Relaxed structures from a DFT study of these cases:
- a 2-atom Mg cluster on bare β-Si3N4(0001)
- a single Mg adatom on bare β-Si3N4(0001)
- a 3-atom Mg cluster on bare β-Si3N4(0001)
- a 4-atom Mg cluster on bare β-Si3N4(0001)
- a 5-atom Mg cluster on bare β-Si3N4(0001)
- a 6-atom Mg cluster on bare β-Si3N4(0001)

They can include metastable forms and reference structures, such as a clean host or a free molecule. Learned potentials proposed many of the starting structures, and made any amorphous part.

A slab (H18Mg2N60Si45), relaxed in r2SCAN+rVV10 with the first 60 atoms held:
125
Lattice="13.1581 0 0 -6.5791 11.3953 0 0 0 25.8" pbc="T T F"
H 10.907 0.976 2
H 6.859 1.36 2
H 1.971 1.461 2
H 4.328 4.775 2
H 0.28 5.159 2
H 8.55 5.26 2
H -2.251 8.573 2
H 6.859 8.957 2
H 1.971 9.058 2
H 4.547 1.866 2.36
H -0.658 2.726 2.36
H 9.269 3.005 2.36
H -2.032 5.664 2.36
H 5.922 6.525 2.36
H 2.69 6.803 2.36
H 4.547 9.463 2.36
H -0.657 10.323 2.36
H -3.889 10.601 2.36
N 8.772 0 3.197
Si 10.487 0.212 3.197
Si 7.731 1.379 3.197
Si 1.52 2.207 3.197
N -0.204 2.392 3.197
N 4.609 2.426 3.197
N 8.752 2.779 3.197
N 2.193 3.798 3.197
Si 3.908 4.011 3.197
Si 1.152 5.177 3.197
Si 8.099 6.006 3.197
N -1.97 6.225 3.197
N 6.376 6.19 3.197
N 2.173 6.577 3.197
N -4.386 7.597 3.197
Si -2.672 7.809 3.197
Si 7.731 8.975 3.197
Si 1.52 9.804 3.197
N -0.204 9.989 3.197
N 4.609 10.023 3.197
N -4.406 10.375 3.197
N 4.386 0 4.649
N 10.985 1.02 4.649
N 1.97 1.372 4.649
N 6.782 1.406 4.649
Si 5.059 1.591 4.649
Si -1.152 2.42 4.649
Si 9.251 3.586 4.649
N -2.193 3.798 4.649
N 4.406 4.818 4.649
N 0.203 5.205 4.649
N 8.549 5.171 4.649
Si -1.52 5.39 4.649
Si 5.427 6.218 4.649
Si 2.672 7.384 4.649
N 4.386 7.597 4.649
N -2.173 8.617 4.649
N 1.97 8.969 4.649
N 6.782 9.003 4.649
Si 5.059 9.188 4.649
Si -1.152 10.017 4.649
Si -3.908 11.183 4.649
Si -2.687 7.794 6.049
N 8.787 -0.001 6.116
Si 10.5 0.192 6.073
Si 7.756 1.395 6.067
Si 1.486 2.176 6.086
N -0.242 2.364 6.124
N 4.655 2.416 6.114
N 8.747 2.824 6.12
N 2.184 3.768 6.117
Si 3.907 3.972 6.063
Si 1.153 5.156 6.091
Si 8.061 6.017 6.073
N -1.937 6.224 6.114
N 6.327 6.162 6.13
N 2.169 6.562 6.071
N 8.751 7.599 6.109
Si 7.734 9.021 6.116
Si 1.496 9.798 6.11
N -0.227 9.957 6.111
N 4.633 10.007 6.11
N -4.41 10.416 6.108
N 6.823 1.303 7.526
N 2.043 1.399 7.544
N 4.287 4.827 7.537
Si 2.604 7.38 7.515
N -2.318 8.674 7.486
N 1.999 8.994 7.535
N 10.932 1.014 7.566
Si 5.102 1.566 7.628
Si 9.234 3.636 7.645
N 0.251 5.164 7.564
N 8.593 5.267 7.556
Si -1.477 5.406 7.627
Si 5.391 6.169 7.646
N 6.788 8.958 7.563
Si 5.093 9.181 7.592
Si -1.149 9.984 7.629
N -2.154 11.383 7.623
Si -1.163 2.426 7.658
N -2.197 3.833 7.651
N 4.34 7.585 7.731
Si -3.879 11.147 7.654
Si -2.853 7.65 8.714
Si 7.948 1.498 8.769
Si 1.378 2.317 8.799
Si 3.897 3.724 8.766
Si 7.862 6.159 8.81
Si 3.778 11.384 8.783
N -0.206 2.401 9.035
N 4.742 2.397 9.041
N 8.709 2.88 9.043
Si 1.222 5.168 9.046
N -1.752 6.455 8.977
N 2.061 6.658 8.994
N -0.22 9.606 8.999
N 4.52 9.948 9.025
N -4.358 10.344 9.018
N 6.275 6.109 9.071
Si 7.703 9.13 9.092
N 8.719 0.054 9.237
Mg 0.017 7.557 9.218
Si 1.47 9.738 9.181
N 2.257 3.741 9.252
N 8.716 7.559 9.269
Mg 3.48 8.257 9.805

A slab (H18Mg2N60Si45, net moment 2 μB), relaxed in r2SCAN+rVV10 with the first 60 atoms held:
125
Lattice="13.1581 0 0 -6.5791 11.3953 0 0 0 25.8" pbc="T T F"
H 10.907 0.976 2
H 6.859 1.36 2
H 1.971 1.461 2
H 4.328 4.775 2
H 0.28 5.159 2
H 8.55 5.26 2
H -2.251 8.573 2
H 6.859 8.957 2
H 1.971 9.058 2
H 4.547 1.866 2.36
H -0.658 2.726 2.36
H 9.269 3.005 2.36
H -2.032 5.664 2.36
H 5.922 6.525 2.36
H 2.69 6.803 2.36
H 4.547 9.463 2.36
H -0.657 10.323 2.36
H -3.889 10.601 2.36
N 8.772 0 3.197
Si 10.487 0.212 3.197
Si 7.731 1.379 3.197
Si 1.52 2.207 3.197
N -0.204 2.392 3.197
N 4.609 2.426 3.197
N 8.752 2.779 3.197
N 2.193 3.798 3.197
Si 3.908 4.011 3.197
Si 1.152 5.177 3.197
Si 8.099 6.006 3.197
N -1.97 6.225 3.197
N 6.376 6.19 3.197
N 2.173 6.577 3.197
N -4.386 7.597 3.197
Si -2.672 7.809 3.197
Si 7.731 8.975 3.197
Si 1.52 9.804 3.197
N -0.204 9.989 3.197
N 4.609 10.023 3.197
N -4.406 10.375 3.197
N 4.386 0 4.649
N 10.985 1.02 4.649
N 1.97 1.372 4.649
N 6.782 1.406 4.649
Si 5.059 1.591 4.649
Si -1.152 2.42 4.649
Si 9.251 3.586 4.649
N -2.193 3.798 4.649
N 4.406 4.818 4.649
N 0.203 5.205 4.649
N 8.549 5.171 4.649
Si -1.52 5.39 4.649
Si 5.427 6.218 4.649
Si 2.672 7.384 4.649
N 4.386 7.597 4.649
N -2.173 8.617 4.649
N 1.97 8.969 4.649
N 6.782 9.003 4.649
Si 5.059 9.188 4.649
Si -1.152 10.017 4.649
Si -3.908 11.183 4.649
Si 10.493 0.173 6.064
Si 7.733 1.357 6.09
Si 1.494 2.223 6.069
N -0.246 2.371 6.127
N 4.645 2.421 6.115
N 8.75 2.766 6.071
N 2.18 3.808 6.102
Si 3.918 3.999 6.101
Si 1.174 5.212 6.066
Si 8.076 6.006 6.107
N -1.925 6.212 6.116
N 6.355 6.168 6.109
N 2.158 6.627 6.115
N -4.366 7.6 6.111
Si -2.654 7.792 6.075
Si 7.758 8.993 6.067
Si 1.488 9.785 6.078
N -0.237 9.958 6.12
N 4.663 10.012 6.118
N -4.41 10.419 6.119
N 2.194 11.368 6.108
N 10.876 1.031 7.538
N 2.018 1.462 7.546
Si 9.181 3.588 7.511
N 4.27 4.872 7.529
N 0.222 5.132 7.54
N 8.62 5.216 7.524
N 6.832 8.898 7.534
N 2.044 9.02 7.544
N 4.389 0.03 7.64
N 6.838 1.338 7.555
Si 5.106 1.618 7.637
Si -1.179 2.37 7.643
Si -1.49 5.38 7.596
Si 5.428 6.174 7.631
Si 2.701 7.392 7.644
N 4.42 7.59 7.638
N -2.208 8.601 7.567
Si 5.112 9.167 7.637
Si -3.912 11.232 7.642
N 10.929 3.788 7.73
Si -1.159 10.027 7.655
Si 1.304 2.372 8.78
Si 1.386 5.244 8.781
Si -2.759 7.581 8.795
Si -5.184 9.09 8.765
Si 1.372 9.944 8.794
Si 3.893 11.326 8.767
Si 7.787 1.391 9.039
N 4.875 2.626 8.985
N 8.64 2.876 8.993
Si 3.931 4.019 9.037
N 6.398 5.85 8.985
N -2.002 6.144 9.05
N 2.157 6.621 9.037
N -0.21 9.983 9.041
N 4.738 10.001 9.045
N -4.438 10.479 9.042
N -0.283 2.346 9.066
N 2.149 3.777 9.24
Si 8.074 5.952 9.157
N -4.397 7.652 9.235
N 2.254 11.357 9.251
Mg 6.587 3.79 9.361
Mg 10.038 4.447 9.803

A slab (H18Mg2N60Si45), relaxed in r2SCAN+rVV10 with the first 60 atoms held:
125
Lattice="13.1581 0 0 -6.5791 11.3953 0 0 0 25.8" pbc="T T F"
H 10.907 0.976 2
H 6.859 1.36 2
H 1.971 1.461 2
H 4.328 4.775 2
H 0.28 5.159 2
H 8.55 5.26 2
H -2.251 8.573 2
H 6.859 8.957 2
H 1.971 9.058 2
H 4.547 1.866 2.36
H -0.658 2.726 2.36
H 9.269 3.005 2.36
H -2.032 5.664 2.36
H 5.922 6.525 2.36
H 2.69 6.803 2.36
H 4.547 9.463 2.36
H -0.657 10.323 2.36
H -3.889 10.601 2.36
N 8.772 0 3.197
Si 10.487 0.212 3.197
Si 7.731 1.379 3.197
Si 1.52 2.207 3.197
N -0.204 2.392 3.197
N 4.609 2.426 3.197
N 8.752 2.779 3.197
N 2.193 3.798 3.197
Si 3.908 4.011 3.197
Si 1.152 5.177 3.197
Si 8.099 6.006 3.197
N -1.97 6.225 3.197
N 6.376 6.19 3.197
N 2.173 6.577 3.197
N -4.386 7.597 3.197
Si -2.672 7.809 3.197
Si 7.731 8.975 3.197
Si 1.52 9.804 3.197
N -0.204 9.989 3.197
N 4.609 10.023 3.197
N -4.406 10.375 3.197
N 4.386 0 4.649
N 10.985 1.02 4.649
N 1.97 1.372 4.649
N 6.782 1.406 4.649
Si 5.059 1.591 4.649
Si -1.152 2.42 4.649
Si 9.251 3.586 4.649
N -2.193 3.798 4.649
N 4.406 4.818 4.649
N 0.203 5.205 4.649
N 8.549 5.171 4.649
Si -1.52 5.39 4.649
Si 5.427 6.218 4.649
Si 2.672 7.384 4.649
N 4.386 7.597 4.649
N -2.173 8.617 4.649
N 1.97 8.969 4.649
N 6.782 9.003 4.649
Si 5.059 9.188 4.649
Si -1.152 10.017 4.649
Si -3.908 11.183 4.649
N 8.77 0.011 6.118
Si 10.514 0.18 6.119
Si 7.748 1.4 6.078
Si 1.516 2.221 6.068
N -0.201 2.406 6.078
N 4.654 2.414 6.121
N 8.739 2.829 6.116
N 2.202 3.808 6.126
Si 3.935 3.987 6.078
Si 1.173 5.215 6.07
Si 8.058 6.011 6.067
N 6.341 6.147 6.116
N -1.935 6.207 6.12
N 2.161 6.623 6.115
N 8.769 7.595 6.114
Si -2.664 7.785 6.072
Si 7.739 9.006 6.077
Si 1.497 9.813 6.075
N -0.234 9.964 6.112
N 4.645 10.005 6.109
N -4.419 10.424 6.119
N 10.965 1.018 7.537
Si -1.162 2.368 7.518
N 0.237 5.15 7.549
N -2.263 8.62 7.546
N 6.807 8.911 7.533
N 2.023 9.041 7.536
N 4.391 0.007 7.599
N 1.967 1.443 7.566
N 6.845 1.402 7.577
Si 9.234 3.626 7.603
N 4.32 4.83 7.552
N 8.586 5.24 7.552
Si -1.49 5.399 7.639
Si 5.393 6.218 7.638
Si 2.678 7.435 7.634
N 4.386 7.602 7.586
Si -1.165 9.998 7.642
Si -3.909 11.213 7.646
Si 5.098 1.585 7.653
N -2.189 3.792 7.675
Si 5.056 9.208 7.662
Si 8.024 1.409 8.81
Si 1.311 2.39 8.808
Si 3.864 3.781 8.799
Si 1.385 5.295 8.79
Si 7.889 6.185 8.787
Si -2.732 7.583 8.799
Si 7.902 9.092 8.806
Si 1.351 9.987 8.78
N 4.613 2.392 9.05
N -0.293 2.496 9.01
N 6.314 6.163 9.047
N 2.201 6.641 9.046
N -0.238 9.927 9.028
N 4.715 10.028 9.048
N -4.405 10.428 9.047
N 8.86 2.804 9.058
N -1.976 6.183 9.053
Si 10.709 0.174 9.19
N 2.179 3.818 9.268
N 8.75 7.617 9.262
N 2.201 11.373 9.267
Mg 10.858 2.696 9.903
Mg 11.451 1.212 12.396

A slab (H18Mg2N60Si45), relaxed in r2SCAN+rVV10 with the first 60 atoms held:
125
Lattice="13.1581 0 0 -6.5791 11.3953 0 0 0 25.8" pbc="T T F"
H 10.907 0.976 2
H 6.859 1.36 2
H 1.971 1.461 2
H 4.328 4.775 2
H 0.28 5.159 2
H 8.55 5.26 2
H -2.251 8.573 2
H 6.859 8.957 2
H 1.971 9.058 2
H 4.547 1.866 2.36
H -0.658 2.726 2.36
H 9.269 3.005 2.36
H -2.032 5.664 2.36
H 5.922 6.525 2.36
H 2.69 6.803 2.36
H 4.547 9.463 2.36
H -0.657 10.323 2.36
H -3.889 10.601 2.36
N 8.772 0 3.197
Si 10.487 0.212 3.197
Si 7.731 1.379 3.197
Si 1.52 2.207 3.197
N -0.204 2.392 3.197
N 4.609 2.426 3.197
N 8.752 2.779 3.197
N 2.193 3.798 3.197
Si 3.908 4.011 3.197
Si 1.152 5.177 3.197
Si 8.099 6.006 3.197
N -1.97 6.225 3.197
N 6.376 6.19 3.197
N 2.173 6.577 3.197
N -4.386 7.597 3.197
Si -2.672 7.809 3.197
Si 7.731 8.975 3.197
Si 1.52 9.804 3.197
N -0.204 9.989 3.197
N 4.609 10.023 3.197
N -4.406 10.375 3.197
N 4.386 0 4.649
N 10.985 1.02 4.649
N 1.97 1.372 4.649
N 6.782 1.406 4.649
Si 5.059 1.591 4.649
Si -1.152 2.42 4.649
Si 9.251 3.586 4.649
N -2.193 3.798 4.649
N 4.406 4.818 4.649
N 0.203 5.205 4.649
N 8.549 5.171 4.649
Si -1.52 5.39 4.649
Si 5.427 6.218 4.649
Si 2.672 7.384 4.649
N 4.386 7.597 4.649
N -2.173 8.617 4.649
N 1.97 8.969 4.649
N 6.782 9.003 4.649
Si 5.059 9.188 4.649
Si -1.152 10.017 4.649
Si -3.908 11.183 4.649
Si 10.494 0.187 6.071
Si 7.74 1.409 6.077
Si 1.498 2.217 6.075
N -0.233 2.367 6.111
N 4.645 2.408 6.109
N 8.739 2.827 6.119
N 2.192 3.811 6.119
Si 3.937 3.981 6.124
Si 1.169 5.198 6.077
Si 8.094 6.019 6.066
N -1.926 6.213 6.121
N 6.378 6.203 6.079
N 2.159 6.628 6.116
N -4.378 7.606 6.126
Si -2.645 7.785 6.076
Si 7.752 9.014 6.07
Si 1.48 9.81 6.066
N -0.237 9.946 6.115
N 4.645 10.006 6.12
N -4.419 10.421 6.115
N 2.19 11.393 6.113
N 10.893 1.025 7.544
N 6.806 1.314 7.532
N 2.021 1.443 7.536
N 4.388 4.815 7.546
Si 5.417 6.168 7.521
N -2.259 8.627 7.55
N 6.816 8.949 7.549
N 4.386 0.004 7.584
Si -1.166 2.4 7.64
Si 9.25 3.615 7.645
N -2.188 3.805 7.599
N 0.264 5.196 7.574
N 8.551 5.242 7.563
Si 2.654 7.424 7.603
N 2.008 9.04 7.551
Si 5.088 9.197 7.641
Si -1.186 10.016 7.637
Si -3.902 11.233 7.634
Si 5.055 1.611 7.66
Si -1.481 5.382 7.652
N 4.389 7.591 7.672
Si 7.899 1.496 8.805
Si 1.348 2.388 8.78
Si 1.443 5.205 8.806
Si 7.893 6.194 8.796
Si -2.712 7.578 8.796
Si -5.192 9.094 8.788
Si 1.309 9.984 8.784
Si 3.845 11.384 8.796
N -0.24 2.326 9.028
N 4.712 2.422 9.049
N 8.754 2.83 9.046
N 6.293 6.298 9.01
N -0.265 9.958 9.048
N -4.378 10.44 9.047
N -1.965 6.189 9.05
N 2.272 6.603 9.054
N 4.603 9.987 9.052
Si 4.129 3.96 9.209
N 8.747 0.021 9.261
N 2.196 3.774 9.269
N -4.396 7.617 9.27
Mg 4.266 6.451 9.914
Mg 5.144 6.226 12.805

A slab (H18Mg2N60Si45), relaxed in PBEsol with the first 60 atoms held:
125
Lattice="13.1581 0 0 -6.5791 11.3953 0 0 0 25.8" pbc="T T F"
H 10.907 0.976 2
H 6.859 1.36 2
H 1.971 1.461 2
H 4.328 4.775 2
H 0.28 5.159 2
H 8.55 5.26 2
H -2.251 8.573 2
H 6.859 8.957 2
H 1.971 9.058 2
H 4.547 1.866 2.36
H -0.658 2.726 2.36
H 9.269 3.005 2.36
H -2.032 5.664 2.36
H 5.922 6.525 2.36
H 2.69 6.803 2.36
H 4.547 9.463 2.36
H -0.657 10.323 2.36
H -3.889 10.601 2.36
N 8.772 0 3.197
Si 10.487 0.212 3.197
Si 7.731 1.379 3.197
Si 1.52 2.207 3.197
N -0.204 2.392 3.197
N 4.609 2.426 3.197
N 8.752 2.779 3.197
N 2.193 3.798 3.197
Si 3.908 4.011 3.197
Si 1.152 5.177 3.197
Si 8.099 6.006 3.197
N -1.97 6.225 3.197
N 6.376 6.19 3.197
N 2.173 6.577 3.197
N -4.386 7.597 3.197
Si -2.672 7.809 3.197
Si 7.731 8.975 3.197
Si 1.52 9.804 3.197
N -0.204 9.989 3.197
N 4.609 10.023 3.197
N -4.406 10.375 3.197
N 4.386 0 4.649
N 10.985 1.02 4.649
N 1.97 1.372 4.649
N 6.782 1.406 4.649
Si 5.059 1.591 4.649
Si -1.152 2.42 4.649
Si 9.251 3.586 4.649
N -2.193 3.798 4.649
N 4.406 4.818 4.649
N 0.203 5.205 4.649
N 8.549 5.171 4.649
Si -1.52 5.39 4.649
Si 5.427 6.218 4.649
Si 2.672 7.384 4.649
N 4.386 7.597 4.649
N -2.173 8.617 4.649
N 1.97 8.969 4.649
N 6.782 9.003 4.649
Si 5.059 9.188 4.649
Si -1.152 10.017 4.649
Si -3.908 11.183 4.649
Si 10.502 0.197 6.082
Si 7.753 1.392 6.074
Si 1.489 2.172 6.095
N -0.242 2.363 6.131
N 4.655 2.418 6.12
N 8.745 2.824 6.127
N 2.182 3.765 6.13
Si 3.905 3.976 6.07
Si 1.147 5.153 6.101
Si 8.064 6.015 6.081
N -1.937 6.225 6.12
N 6.328 6.161 6.136
N 2.166 6.559 6.076
N 8.751 7.599 6.122
Si -2.686 7.798 6.057
Si 7.73 9.019 6.123
Si 1.5 9.795 6.118
N -0.225 9.957 6.117
N 4.633 10.008 6.116
N -4.413 10.416 6.114
N 2.209 11.394 6.128
N 6.816 1.294 7.534
N 4.281 4.837 7.545
Si 2.6 7.372 7.527
N -2.322 8.687 7.494
N 2.002 8.994 7.55
N 10.935 1.018 7.579
N 2.049 1.392 7.556
Si 5.094 1.572 7.638
N 0.245 5.162 7.577
N 8.6 5.267 7.567
Si -1.486 5.411 7.638
N 6.784 8.951 7.574
Si 5.085 9.182 7.602
Si -1.139 9.99 7.641
N -2.156 11.384 7.635
Si -1.156 2.431 7.67
Si 9.232 3.628 7.656
N -2.199 3.833 7.661
Si 5.397 6.173 7.656
N 4.338 7.584 7.742
Si -3.88 11.135 7.666
Si -2.865 7.654 8.722
Si 7.949 1.496 8.779
Si 1.383 2.321 8.812
Si 3.895 3.724 8.776
Si 7.859 6.16 8.824
Si 3.769 11.38 8.792
N -1.758 6.453 9
N 2.061 6.657 9.019
N -0.223 9.607 9.025
N -4.352 10.334 9.043
N -0.207 2.416 9.063
N 4.747 2.394 9.069
N 8.712 2.883 9.071
Si 1.208 5.164 9.071
N 6.266 6.109 9.1
Si 7.689 9.125 9.113
N 4.523 9.943 9.051
Mg 0.011 7.555 9.24
Si 1.475 9.729 9.202
N 8.711 0.049 9.27
N 2.257 3.745 9.287
N 8.708 7.562 9.307
Mg 3.482 8.25 9.826

A slab (H18Mg2N60Si45), relaxed in rev-vdW-DF2 with the first 60 atoms held:
125
Lattice="13.1581 0 0 -6.5791 11.3953 0 0 0 25.8" pbc="T T F"
H 10.907 0.976 2
H 6.859 1.36 2
H 1.971 1.461 2
H 4.328 4.775 2
H 0.28 5.159 2
H 8.55 5.26 2
H -2.251 8.573 2
H 6.859 8.957 2
H 1.971 9.058 2
H 4.547 1.866 2.36
H -0.658 2.726 2.36
H 9.269 3.005 2.36
H -2.032 5.664 2.36
H 5.922 6.525 2.36
H 2.69 6.803 2.36
H 4.547 9.463 2.36
H -0.657 10.323 2.36
H -3.889 10.601 2.36
N 8.772 0 3.197
Si 10.487 0.212 3.197
Si 7.731 1.379 3.197
Si 1.52 2.207 3.197
N -0.204 2.392 3.197
N 4.609 2.426 3.197
N 8.752 2.779 3.197
N 2.193 3.798 3.197
Si 3.908 4.011 3.197
Si 1.152 5.177 3.197
Si 8.099 6.006 3.197
N -1.97 6.225 3.197
N 6.376 6.19 3.197
N 2.173 6.577 3.197
N -4.386 7.597 3.197
Si -2.672 7.809 3.197
Si 7.731 8.975 3.197
Si 1.52 9.804 3.197
N -0.204 9.989 3.197
N 4.609 10.023 3.197
N -4.406 10.375 3.197
N 4.386 0 4.649
N 10.985 1.02 4.649
N 1.97 1.372 4.649
N 6.782 1.406 4.649
Si 5.059 1.591 4.649
Si -1.152 2.42 4.649
Si 9.251 3.586 4.649
N -2.193 3.798 4.649
N 4.406 4.818 4.649
N 0.203 5.205 4.649
N 8.549 5.171 4.649
Si -1.52 5.39 4.649
Si 5.427 6.218 4.649
Si 2.672 7.384 4.649
N 4.386 7.597 4.649
N -2.173 8.617 4.649
N 1.97 8.969 4.649
N 6.782 9.003 4.649
Si 5.059 9.188 4.649
Si -1.152 10.017 4.649
Si -3.908 11.183 4.649
Si 10.504 0.196 6.088
Si 7.754 1.394 6.08
Si 1.488 2.171 6.101
N -0.243 2.363 6.136
N 4.657 2.416 6.126
N 8.746 2.827 6.133
N 2.182 3.766 6.132
Si 3.906 3.975 6.077
Si 1.147 5.155 6.107
Si 8.062 6.015 6.087
N -1.935 6.224 6.125
N 6.325 6.163 6.143
N 2.168 6.563 6.083
N 8.75 7.6 6.123
Si -2.685 7.798 6.063
Si 7.728 9.021 6.129
Si 1.5 9.793 6.125
N -0.227 9.955 6.123
N 4.634 10.006 6.121
N -4.412 10.418 6.12
N 2.209 11.394 6.13
N 6.824 1.299 7.548
Si 2.599 7.375 7.541
N -2.324 8.683 7.506
N 10.935 1.017 7.589
N 2.043 1.392 7.567
Si 5.102 1.572 7.648
N 4.283 4.829 7.558
N 0.249 5.164 7.591
N 8.593 5.27 7.579
Si -1.482 5.414 7.649
N 2.001 8.997 7.564
N 6.787 8.959 7.588
Si 5.087 9.184 7.613
N -2.152 11.384 7.642
Si -1.158 2.43 7.679
Si 9.23 3.635 7.666
N -2.198 3.835 7.67
Si 5.394 6.169 7.667
Si -1.14 9.985 7.653
Si -3.878 11.139 7.674
N 4.339 7.585 7.754
Si 10.363 0 8.828
Si 7.937 1.506 8.813
Si 1.387 2.3 8.847
Si 3.911 3.731 8.811
Si -2.863 7.665 8.752
Si 7.86 6.143 8.86
N -1.76 6.456 9.015
N 2.062 6.655 9.037
N -0.224 9.604 9.042
N -0.208 2.415 9.077
N 4.753 2.39 9.085
N 8.714 2.892 9.088
Si 1.209 5.16 9.094
N 6.261 6.106 9.116
Si 7.685 9.135 9.14
N 4.521 9.945 9.066
N -4.34 10.334 9.058
Si 1.476 9.733 9.226
N 8.717 0.058 9.286
N 2.263 3.736 9.303
Mg 0.011 7.552 9.273
N 8.702 7.56 9.324
Mg 3.485 8.245 9.857

A slab (H18Mg2N60Si45), relaxed in PBEsol with the first 60 atoms held:
125
Lattice="13.1581 0 0 -6.5791 11.3953 0 0 0 25.8" pbc="T T F"
H 10.907 0.976 2
H 6.859 1.36 2
H 1.971 1.461 2
H 4.328 4.775 2
H 0.28 5.159 2
H 8.55 5.26 2
H -2.251 8.573 2
H 6.859 8.957 2
H 1.971 9.058 2
H 4.547 1.866 2.36
H -0.658 2.726 2.36
H 9.269 3.005 2.36
H -2.032 5.664 2.36
H 5.922 6.525 2.36
H 2.69 6.803 2.36
H 4.547 9.463 2.36
H -0.657 10.323 2.36
H -3.889 10.601 2.36
N 8.772 0 3.197
Si 10.487 0.212 3.197
Si 7.731 1.379 3.197
Si 1.52 2.207 3.197
N -0.204 2.392 3.197
N 4.609 2.426 3.197
N 8.752 2.779 3.197
N 2.193 3.798 3.197
Si 3.908 4.011 3.197
Si 1.152 5.177 3.197
Si 8.099 6.006 3.197
N -1.97 6.225 3.197
N 6.376 6.19 3.197
N 2.173 6.577 3.197
N -4.386 7.597 3.197
Si -2.672 7.809 3.197
Si 7.731 8.975 3.197
Si 1.52 9.804 3.197
N -0.204 9.989 3.197
N 4.609 10.023 3.197
N -4.406 10.375 3.197
N 4.386 0 4.649
N 10.985 1.02 4.649
N 1.97 1.372 4.649
N 6.782 1.406 4.649
Si 5.059 1.591 4.649
Si -1.152 2.42 4.649
Si 9.251 3.586 4.649
N -2.193 3.798 4.649
N 4.406 4.818 4.649
N 0.203 5.205 4.649
N 8.549 5.171 4.649
Si -1.52 5.39 4.649
Si 5.427 6.218 4.649
Si 2.672 7.384 4.649
N 4.386 7.597 4.649
N -2.173 8.617 4.649
N 1.97 8.969 4.649
N 6.782 9.003 4.649
Si 5.059 9.188 4.649
Si -1.152 10.017 4.649
Si -3.908 11.183 4.649
N 8.77 0.012 6.134
Si 10.514 0.186 6.127
Si 7.743 1.399 6.086
Si 1.519 2.218 6.076
N -0.2 2.405 6.085
N 4.655 2.415 6.128
N 8.738 2.829 6.123
N 2.202 3.809 6.144
Si 3.935 3.991 6.086
Si 1.168 5.214 6.079
Si 8.062 6.009 6.075
N 6.342 6.146 6.122
N -1.934 6.207 6.126
N 2.159 6.624 6.122
N 8.771 7.594 6.129
Si -2.662 7.788 6.08
Si 7.738 9.003 6.084
Si 1.501 9.811 6.082
N -0.233 9.963 6.118
N 4.645 10.007 6.115
N -4.42 10.424 6.125
Si -1.158 2.373 7.531
N 6.8 8.902 7.538
N 2.035 9.041 7.546
N 4.392 0.007 7.611
N 10.962 1.021 7.554
N 1.973 1.436 7.574
N 6.842 1.397 7.589
Si 9.231 3.62 7.616
N 4.318 4.839 7.561
N 0.229 5.148 7.56
N 8.592 5.242 7.562
Si 5.402 6.223 7.649
Si 2.678 7.425 7.644
N 4.387 7.604 7.598
N -2.263 8.629 7.556
Si 5.091 1.59 7.665
N -2.19 3.793 7.692
Si -1.5 5.405 7.653
Si 5.051 9.216 7.672
Si -1.155 10.002 7.652
Si -3.909 11.202 7.657
Si 8.032 1.4 8.82
Si 1.317 2.393 8.816
Si 3.861 3.785 8.811
Si 1.387 5.293 8.8
Si 7.888 6.192 8.797
Si -2.743 7.59 8.81
Si 7.885 9.095 8.826
Si 1.358 9.993 8.79
N -0.294 2.496 9.036
N 4.606 2.385 9.077
N 8.854 2.809 9.084
N -1.986 6.183 9.08
N 6.307 6.164 9.077
N 2.207 6.644 9.074
N -0.236 9.938 9.054
N 4.74 10.03 9.078
N -4.4 10.428 9.073
Si 10.722 0.181 9.215
N 2.18 3.82 9.306
N 8.742 7.624 9.298
N 2.22 11.371 9.302
Mg 10.854 2.695 9.922
Mg 11.561 1.629 12.606
